* extra F atom at an interstitial site near the amorphous HfO2/amorphous InGaZn4O7 interface, within amorphous InGaZn4O7, 0.4 Å off interface 2, attached to 2 Hf in charge state q = +1, to 1 Hf in charge state q = -1: HSE06 (remark: one site in one model; one charge is only metastable; the glass itself may hold the carrier; includes a wider rearrangement of the stack; involves a charge at which the stack's own anions bond to each other; the defect moves or rebonds away from this site; not converged with the cell's size; this method missed its lab check) Et − Ev (+1/0), a-InGaZn4O7 2.52 eV, trap level (+1/0) below EC of a-InGaZn4O7 -0.04 eV, Et − Ev (+1/0), a-HfO2 2.54 eV, trap level (+1/0) below EC of a-HfO2 3.02 eV